First-principles data

alpha-quartz SiO2 (P3_221, No. 154), C–B defect pair (C_{O}–B_{Si}), charge 0, spin 1/2, about C1 symmetry, nucleus: O with 1 B at 1.35 Å and 1 Si at 1.61 Å, 2.46 Å from the atom with the most spin | HSE | isotropic ¹⁷O hyperfine coupling a: -21.7 MHz | axial ¹⁷O hyperfine coupling b (A∥ = a + 2b): -2.20 MHz | quadrupole coupling eQVzz/h of ¹⁷O: -5.30 MHz | field-gradient asymmetry η: 0.57 | net spin on the atom (in its Voronoi cell): 0.016 electrons | net s spin on the atom (in its PAW sphere): 0.002 electrons
ferroelectric orthorhombic HfO2, Al substituting for Hf (Al_{Hf}), charge +1, spin 1, about C1 symmetry, nucleus: O with 3 Hf at 2.02 to 2.20 Å, 2.65 Å from the atom with the most spin | HSE (remark: a lower, rearranged state exists; the electron may be partly the host's own) | isotropic ¹⁷O hyperfine coupling a: -4.42 MHz | axial ¹⁷O hyperfine coupling b (A∥ = a + 2b): -4.88 MHz | quadrupole coupling eQVzz/h of ¹⁷O: 1.92 MHz | field-gradient asymmetry η: 0.51 | net spin on the atom (in its Voronoi cell): 0.055 electrons | net s spin on the atom (in its PAW sphere): 0.002 electrons